Computed values

L12 Ni3In (compare: mixture) was studied in LDA against the same mixture relaxed again, where its energy in LDA above the mixture of its competing phases equals 39 meV per atom.